Formula	Space group	Case	Method	Remark	Result
tetragonal Rh$_4$NbHf$_5$ (110) surface	P4/mmm	film 9.3 angstroms in thickness	vdW-DF2	doubtful: it includes the strain energy of another functional's geometry	surface energy 1.4 J/m2
MgWRh6	P4/mmm	neutral W-on-Rh antisite (site 1 of 2), 32-atom cell, from the pure elements	DFT (PBEsol)	-	E$_f$ 0.6 eV
monoclinic CaKBrI$_2$ (100) surface	P2$_1$/m	film 17.5 angstroms in thickness	r²SCAN+D3(BJ)	-	electron affinity (EA) 2.2 eV
triclinic AgP$_2$F$_{12}$	P-1	-	rVV10	-	polycrystalline shear modulus in the Voigt-Reuss-Hill approximation 7.95 GPa; E$_{VRH}$ 20.97 GPa; Poisson's ratio (Voigt–Reuss–Hill average) 0.320
orthorhombic ordered Cd$_{0.75}$Hg$_{0.25}$Se	Amm2	-	r2SCAN meta-GGA	-	Debye temperature (elastic) 170.3 K
LiN3	C2/m	-	B3LYP	-	computed E$_{gap}$ 5.3 eV
triclinic Zn$_4$Hg$_3$Te$_7$	P1	point defect In$_\text{Zn}$ (site 2 of 4), 1 of 8 replaced	BLYP	doubtful: it includes the strain energy of another functional's geometry	ΔE$_{sub}$ 0.5 eV
Mn$_2$CaNP	-	(100) film, approximately 7 Å thick, indexed in the ordered unit cell, with Zn on the outermost Mn sites	PBEsol+DMFT	-	maximum dynamically screened moment of a d shell in the paramagnetic state 1.161 Bohr magnetons; maximum equal-time d-shell moment 2.247 Bohr magnetons; m*/m$_{band}$ 2.127
tetragonal Ga$_4$AuPd$_3$Ca$_2$	P-4m2	neutral point defect Au$_\text{Ca}$, calculated in a cell of 30 atoms	MS-B86bl	-	electronic DOS in a window of about ±0.4 eV centered on the Fermi energy 0.460 states/eV per atom
orthorhombic In$_3$La$_5$O	Fmmm	point defect Ge$_\text{In}$ (9-fold site), 1 of 12 replaced	r²SCAN+rVV10	-	ΔE$_{sub}$ -0.6 eV
tetragonal ordered Ba$_{0.75}$Ca$_{0.25}$ (110) surface	P4/mmm	film 16.9 angstroms in thickness	DFT (PBEsol)	-	computed E$_{gap}$ 0.0 eV
cubic AlRuMnTi	F-43m	-	DFT (PBEsol)	-	lowest optical phonon frequency at Γ (imaginary shown as negative) 217.1 cm^-1
trigonal SnB$_2$O$_3$F$_2$	P31m	sheet, 5L	rVV10	doubtful	vacuum work function 10.1 eV
orthorhombic PtBa$_2$Si	Amm2	point defect Sr$_\text{Ba}$ (next to 6 Ba, 3 Pt and 4 Si), 1 of 16 replaced	HSE06 hybrid DFT	doubtful: it includes the strain energy of another functional's geometry	ΔE$_{sub}$ 0.0 eV
CoPt2Ni	R-3m	(11-20) surface, 4.0 Å film	vdW-DF-cx	-	electronic DOS in a window of about ±0.2 eV centered on the Fermi energy 1.599 states/eV per atom; DOS spin polarization near E$_F$ -72.73 %; largest on-site spin moment 2.103 Bohr magnetons
hexagonal Sn$_2$Pd$_6$Te	P-62m	neutral point defect v$_\text{Pd}$ (12-fold site), calculated in a cell of 27 atoms	r²SCAN-L	-	electronic DOS in a window of about ±0.4 eV centered on the Fermi energy 0.388 states/eV per atom
rhombohedral SnVO$_2$	R-3m	-	DFT-LDA	-	electronic DOS in a window of about ±0.4 eV centered on the Fermi energy 0.730 states/eV per atom; DOS spin polarization near E$_F$ 81.90 %; largest on-site spin moment 1.956 Bohr magnetons
tetragonal ordered TiTa$_{2.5}$Nb$_{0.5}$	I4/mmm	neutral point defect v$_\text{Ta}$ (next to 8 Ta), 32 atoms per supercell, pure elements as reference	r²SCAN+SOC	-	E$_f$ 2.7 eV
rhombohedral GaIn$_6$As$_2$Sb$_5$	R3m	-	HSE06 hybrid DFT	-	computed energy gap between occupied and unoccupied states 0.000 eV
TlCdZrF7	Cmcm	neutral Tl vacancy, 40-atom cell	r2SCAN meta-GGA	-	computed largest energy gap near the Fermi level 4.621 eV; computed energy gap between occupied and unoccupied states 0.509 eV
monoclinic Sn$_2$Ge$_2$SSe$_7$	Pm	neutral point defect Se$_\text{Sn}$ (next to 1 S and 5 Se), 24 atoms per supercell, pure elements as reference	optPBE-vdW	doubtful: it includes the strain energy of another functional's geometry	E$_f$ 1.4 eV
triclinic TiNb$_2$Ta$_3$C$_6$	P1	neutral point defect v$_\text{C}$ (site 1 of 6), calculated in a cell of 24 atoms	r2SCAN meta-GGA	-	electronic DOS in a window of about ±0.4 eV centered on the Fermi energy 0.318 states/eV per atom
orthorhombic AlAu$_4$Pd (010) surface	Amm2	film 8.0 angstroms in thickness	DFT-LDA	doubtful: it includes the strain energy of another functional's geometry	surface energy 1.6 J/m2
tetragonal SnZn$_2$Mg$_3$ (110) surface	P4/mmm	film 9.4 angstroms in thickness	r2SCAN meta-GGA	-	electronic DOS in a window of about ±0.2 eV centered on the Fermi energy 0.332 states/eV per atom